Calculated properties

| Crystal | Space group | Theory | Result |
|---|---|---|---|
| orthorhombic BaHgSe2 | Pmc2_1, #26 | r²SCAN+rVV10 | per-atom electron population of the occupied Ba(5p) states 6.0; normalized first moment of the occupied Ba 5p projected density of states about the VBM -12.38 eV; per-atom electron population of the occupied Hg(5d) states 9.9; normalized first moment of the occupied Hg 5d projected density of states about the VBM -6.55 eV; per-atom electron population of the occupied Se(4p) states 5.2; normalized first moment of the occupied Se 4p projected density of states about the VBM -1.69 eV |
| triclinic C23H13Cl2NO | P-1, #2 | r²SCAN+rVV10 shifted to the HSE06 gap | theoretical excess of the optical onset over the energy gap 0.00 eV; direct absorption edge (α = 10 μm⁻¹) 2.25 eV; 589 nm absorption coefficient due to k-conserving transitions 0.00 per μm; ideal solar cell efficiency for a 0.5 μm thick absorber with direct absorption only 16.7 % |
| monoclinic Th2CCl3 | C2/m, #12 | r²SCAN+rVV10 | splitting of the top two valence bands 1.92 eV |
| orthorhombic Sr2Cu2Ag | Immm, #71 | r2SCAN meta-GGA | smallest copper–copper separation d_min 2.59 Å; minimum Cu–Ag interatomic distance 2.75 Å; minimum Sr–Cu interatomic distance 3.20 Å |
| orthorhombic Hf6RuRh5 | Cmmm, #65 | r2SCAN meta-GGA | maximum ρλ over the transport axes 10.1 ×10⁻¹⁶ Ω m² |
| rhombohedral Ba2NiCuIn6 | R-3m, #166 | r2SCAN meta-GGA | average volume per atom 26.9 A^3/atom |
| RbAgInF6 | C2 | r2SCAN meta-GGA | minimum In–F interatomic distance 2.03 Å; minimum Ag–F interatomic distance 2.12 Å; minimum Rb–F interatomic distance 2.78 Å |
| orthorhombic BaP | Pbca, #61 | r²SCAN+rVV10 | b-axis hole effective mass 0.55 m0; m*_h,a 1.6 m0; hole eff. mass (c direction) 2.7 m0 |
| tetragonal RbScPb | P4/nmm, #129 | r²SCAN with spin–orbit coupling | spin-splitting energy ΔE (VB) 0.00 meV; spin-splitting parameter α of the valence band 0.00 eV Å; conduction-band spin splitting 0.00 meV; spin-splitting parameter α of the conduction band 0.00 eV Å |
| rhombohedral BaMoCl6 | R-3, #148 | r²SCAN+U+rVV10 shifted to the HSE06 gap | static index of refraction (electronic only) 2.01; electronic contribution to the dielectric constant 4.05; index of refraction at 589 nm 2.14; static electronic birefringence 0.003; birefringence (λ = 589 nm) 0.171; direct absorption edge (α = 1 μm⁻¹) 1.61 eV |
| orthorhombic La2FeN3 | Immm, #71 | r2SCAN meta-GGA | shear modulus G 84.3 GPa; E-modulus 214 GPa; Poisson ratio 0.27; D_calc 6.96 g/cm3; B 156 GPa; Ranganathan–Ostoja-Starzewski anisotropy index 0.07 |
| ScVRu2 | P4/mmm | r2SCAN meta-GGA | real relative permittivity (n² − k²) at 633 nm 16; imaginary permittivity ε″ at 633 nm 40 |